Simulation summary

Na3ScCl6 (space group R-3); PBEsol; mean atomic volume 24.6 Å³ per atom
MgCuNiAl (space group F-43m); r2SCAN; E_f -0.29 eV per atom
InGa2BP4 (space group R3m); HSE03+SOC; theoretical smallest valence-to-conduction band gap at the same k-point 0.648 eV
Nb2Pd3 (space group Immm), uniaxially strained by +3% along [010]; r2SCAN+SOC; mean atomic volume 16.0 Å³ per atom
Ta3In (space group P4/mmm), (100) in-plane biaxial strain of -2.4%; HISS+SOC; mean atomic volume 18.1 Å³ per atom
half-Heusler HfRhAs (space group F-43m); PBEsol; mean atomic volume 18.2 Å³ per atom
ScSb3Se4Te2 (space group Pm); MACE-MPA-0+D3(BJ) (machine-learned potential); E_f -0.54 eV per atom
Cs4BaSr3Bi4 (space group I-42m), (001) in-plane biaxial strain of -0.8%; HSE06; theoretical VBM–CBM gap 1.21 eV
Ti3Sn (space group Pm-3m), +1% uniaxial strain along [111], other dimensions held; PET-MAD-S 1.6 (machine-learned potential) (remark: without LO-TO splitting); top zone-centre optical mode 252 1/cm
potassium hydride (space group R3m); TPSS; theoretical smallest valence-to-conduction band gap at the same k-point 3.961 eV
NiRhAl2 (space group P3m1), lattice fixed to that of NiCuAl2; HSE06; theoretical VBM–CBM gap 0.00 eV
TiAl2Si (space group I4/mmm), on the lattice of ZrAl2Si; SevenNet-l3i5 (machine-learned potential); frequency of the lowest Γ-point optical mode (negative values denote imaginary frequencies) 80.75 1/cm
FeTaF6 (space group Fm-3m); LDA; net magnetization 0.38 μB/atom
C2S (space group C2/c); r2SCAN; frequency of the lowest Γ-point optical mode (negative values denote imaginary frequencies) 95.72 1/cm; mean electronic dielectric constant ε_∞ 2.907; isotropically averaged refractive index n(λ → ∞) 1.705; vs experiment: Ca2SiO4 (larnite): refractive index = 1.715 (at 589 nm, single tabulated value)
wurtzite-derived Mg2PN3, uniaxially strained by +0.5% along [001]; SOGGA11-X; theoretical smallest valence-to-conduction band gap at the same k-point 8.061 eV
CaMg2Se3 (space group Immm); PBEsol; mean atomic volume 22.0 Å³ per atom
Al2B3N5 (space group Imm2); PET-OMat-S+D3(BJ) (machine-learned potential); lattice thermal conductivity at 300 K, averaged over x, y and z 92.79 W m-1 K-1; average lattice thermal conductivity of the isotopically pure crystal at 300 K 95.98 W m-1 K-1
Hg2Cd3S4Se (space group R3m), (0001) in-plane biaxial strain of +3%; HSE06; theoretical smallest valence-to-conduction band gap at the same k-point 0.766 eV; total energy per atom referenced to zero strain 13.91 meV atom⁻¹; ⟨σ_∥⟩ (tension positive) 2.762 GPa
Rb2PdOSe (space group Imm2); r2SCAN; mean atomic volume 24.1 Å³ per atom
SrCdH2O2F2 (space group Pm); r2SCAN; mean distance between the strontium site and the 6 closest atoms 2.461 Å
Sr6AgN (space group C2/m); HSE06; mean atomic volume 40.8 Å³ per atom
Ag2CdTiTe4 (space group I-42m); PBEsol+DMFT; theoretical VBM–CBM gap 0.32 eV
VPdS2 (space group R-3m); PBEsol; direction-averaged ρλ 22.25 10⁻¹⁶ Ω m²; (ρλ)_ab 16.50 10⁻¹⁶ Ω m²; c-axis resistivity–mean free path product 73.37 10⁻¹⁶ Ω m²; Poisson's ratio (Hill) 0.293; polycrystalline longitudinal sound velocity 5.929 km/s; transverse acoustic velocity v_T in polycrystalline form 3.205 km/s
InGaAl3P5 (space group Imm2); rMS-RPBEl; theoretical smallest valence-to-conduction band gap at the same k-point 1.825 eV